Computed values

Mo/o-Hf0.5Zr0.5O2/Mo stack in short circuit ((001)-oriented Pca2_1 film, (110)-oriented metal), 8 cation planes thick, ordered alloy, bcc Mo strained to fit the film, abrupt single-domain model, polarization counted from cubic fluorite, with Hf in place of all the outermost cations at its top interface, polarized toward the top interface, planes counted from the interface that the polarization points away from by r2SCAN+rVV10 (remark: not checked against measurements) => polar cation–anion offset (out of plane, cation plane no. 2) 0.27 Å, polar cation–anion offset (out of plane, cation plane no. 3) 0.29 Å, polar cation–anion offset (out of plane, cation plane no. 4) 0.29 Å, polar cation–anion offset (out of plane, cation plane no. 5) 0.29 Å, polar cation–anion offset (out of plane, cation plane no. 6) 0.29 Å, polar cation–anion offset (out of plane, cation plane no. 7) 0.29 Å
W/o-Hf0.5Zr0.5O2/W stack in short circuit ((001)-oriented Pca2_1 film, (110)-oriented metal), 8 cation planes thick, ordered alloy, bcc W strained to fit the film, single domain, polarization counted from cubic fluorite, with Ga in place of all the outermost cations and 1/2 O removed for each outermost cation at its top interface, polarized away from the top interface, planes counted from the interface that the polarization points away from by r2SCAN+rVV10 (remark: not checked against measurements; an interface reacted) => polar cation–anion offset (out of plane, cation plane no. 2) 0.28 Å, polar cation–anion offset (out of plane, cation plane no. 3) 0.24 Å, polar cation–anion offset (out of plane, cation plane no. 4) 0.25 Å, polar cation–anion offset (out of plane, cation plane no. 5) 0.26 Å, polar cation–anion offset (out of plane, cation plane no. 6) 0.26 Å, polar cation–anion offset (out of plane, cation plane no. 7) 0.26 Å